Calculated properties

Formula, Symmetry, Case, Theory, Remark, Result
monoclinic HfO2, P21/c, "C on O's site next to La on Hf's site, on the O site with 3 Hf neighbours at a mean 2.08 Å, net spin 2 μB at charge +1 and 1 μB at charge 0, in a metastable form at charge 0", r2SCAN, "it has rearranged away from the named sites; one charge is never the lowest (negative U); the host also self-traps holes; from an extrapolated curve; such barriers missed their lab check, and real ones can be far lower", classical capture barrier from the configuration-coordinate curves (hole capture at charge 0) 0.31 eV
beta-Ga2O3, C2/m, "Be on Ga's site next to a vacancy of O, on the Ga site with 6 O neighbours at a mean 2.00 Å and the O site with 3 Ga neighbours at a mean 1.87 Å, net spin 1 μB at charge 0 and 0 μB at charge -1, in a metastable form at charge 0", HSE06, "one charge is never the lowest (negative U); such barriers missed their lab check, and real ones can be far lower", classical capture barrier from the configuration-coordinate curves (electron capture at charge 0) 0.04 eV; Marcus capture barrier (electron capture at charge 0) 0.05 eV